Simulation summary

Compound  System  Functional  Remark  Result
amorphous Ga2O3  Ga atom (bonded to 4 O; 3.24 Å from the defect) at interstitial H (charge -1; as H on metal; nearest metals Ga at 1.5 Å, Ga at 2.9 Å, Ga at 2.9 Å, Ga at 3.0 Å and Ga at 3.0 Å)  r2SCAN  such values missed their lab check; a learned potential made the glass; usually not the lowest form at this charge; includes a lasting rearrangement of the glass  nuclear quadrupole coupling constant C_Q of ⁷¹Ga 25.7 MHz; electric field gradient asymmetry parameter 0.35
low-density non-crystalline InGaZnO4 (mass density 5.53 g/cm³)  Ga atom (bonded to 4 O at 1.81 to 1.88 Å) (the higher in coupling of 2 such), melt-quench model no. 8, without defects  r2SCAN  such values missed their lab check; a learned potential made the glass  nuclear quadrupole coupling constant C_Q of ⁷¹Ga 19.0 MHz; electric field gradient asymmetry parameter 0.39
amorphous InGaZnO_x (In/Ga/Zn molar ratio 1/3/6)  Ga atom (bonded to 4 O; 3.57 Å from the defect) at interstitial H (charge +1; as a hydroxyl; nearest metals Zn at 2.4 Å, Ga at 2.5 Å, Zn at 2.6 Å, Zn at 2.8 Å and Zn at 2.9 Å)  HSE06 on r²SCAN geometries  such values missed their lab check; a learned potential made the glass  nuclear quadrupole coupling constant C_Q of ⁷¹Ga 20.2 MHz
amorphous InGaZnO_x (In/Ga/Zn molar ratio 4/2/3)  Ga atom (with a share of the trapped electrons; neighbours O at 1.91, 1.95, 1.95 and 2.03 Å; nearest metal Ga at 2.77 Å; 1.9 Å from the defect) at an O vacancy (charge 0; the missing O was bonded to 2 In and 2 Ga; nearest metals Ga at 1.5 Å, Ga at 1.9 Å, In at 2.4 Å, In at 2.5 Å and Zn at 3.5 Å)  LAK on r²SCAN geometries  such values missed their lab check; a learned potential made the glass; it may ionize in a larger cell  nuclear quadrupole coupling constant C_Q of ⁷¹Ga -9.4 MHz; electric field gradient asymmetry parameter 0.37
amorphous InGaZnO_x (In/Ga/Zn molar ratio 1/2/1)  Ga atom (bonded to 4 O at 1.82 to 1.94 Å), melt-quench model no. 1, without defects  LAK on r²SCAN geometries  such values missed their lab check; a learned potential made the glass; the sign means little, as η is near 1  nuclear quadrupole coupling constant C_Q of ⁷¹Ga 22.8 MHz
amorphous InGaZnO_x (In/Ga/Zn molar ratio 2/1/1)  Ga atom (bonded to 5 O at 1.87 to 2.02 Å), melt-quench model no. 3, without defects  LAK on r²SCAN geometries  such values missed their lab check; a learned potential made the glass; the sign means little, as η is near 1  nuclear quadrupole coupling constant C_Q of ⁷¹Ga 16.9 MHz
amorphous InGaZnO_x (In/Ga/Zn molar ratio 2/1/2)  Ga atom (bonded to 5 O; 3.55 Å from the defect) at interstitial H (charge -1; as H on metal; nearest metals In at 1.8 Å, In at 2.0 Å, In at 3.0 Å, Ga at 3.0 Å and Zn at 3.2 Å)  HSE06 on r²SCAN geometries  such values missed their lab check; a learned potential made the glass; usually not the lowest form at this charge  nuclear quadrupole coupling constant C_Q of ⁷¹Ga 12.5 MHz
amorphous In-Ga-Zn oxide (In:Ga:Zn = 1:3:2)  Ga atom (with a share of the trapped electrons; neighbours O at 1.85, 1.89 and 1.95 Å; nearest metal Ga at 2.54 Å; 2.38 Å from the defect) at interstitial H (charge -1; as a hydroxyl; nearest metals Ga at 2.4 Å, In at 2.7 Å, In at 2.8 Å, Ga at 3.1 Å and Zn at 3.4 Å)  r2SCAN  such values missed their lab check; a learned potential made the glass; metals trap two of the electrons, and in HSE06 such forms are almost never as stable as charge +1  nuclear quadrupole coupling constant C_Q of ⁷¹Ga -19.6 MHz; electric field gradient asymmetry parameter 0.53
amorphous GaZnO_x (Ga/Zn = 2/1)  Ga atom (bonded to 4 O at 1.83 to 1.95 Å), melt-quench model no. 1, without defects  HSE06 on r²SCAN geometries  such values missed their lab check; a learned potential made the glass; the sign means little, as η is near 1  nuclear quadrupole coupling constant C_Q of ⁷¹Ga 21.2 MHz
amorphous InGaO_x (In/Ga = 1/5)  Ga atom (bonded to 4 O; 3.08 Å from the defect) at interstitial H (charge +1; as a hydroxyl; nearest metals Ga at 2.5 Å, Ga at 2.5 Å, Ga at 2.7 Å, Ga at 2.8 Å and Ga at 3.1 Å)  r2SCAN  such values missed their lab check; a learned potential made the glass  nuclear quadrupole coupling constant C_Q of ⁷¹Ga -15.7 MHz; electric field gradient asymmetry parameter 0.62
amorphous GaZnO_x (Ga/Zn = 5/1)  Ga atom (bonded to 4 O at 1.78 to 1.93 Å), melt-quench model no. 1, without defects  HSE06 on r²SCAN geometries  such values missed their lab check; a learned potential made the glass  nuclear quadrupole coupling constant C_Q of ⁷¹Ga 27.1 MHz
amorphous InGaZnO_x (In/Ga/Zn molar ratio 1/4/1)  Ga atom (bonded to 5 O; 3.06 Å from the defect) at an O vacancy holding one H (charge +1; as H on metal; the missing O was bonded to 3 Ga; nearest metals Ga at 1.8 Å, Ga at 2.0 Å, Ga at 2.2 Å, Ga at 3.1 Å and Zn at 3.1 Å)  HSE06 on r²SCAN geometries  such values missed their lab check; a learned potential made the glass  nuclear quadrupole coupling constant C_Q of ⁷¹Ga -20.2 MHz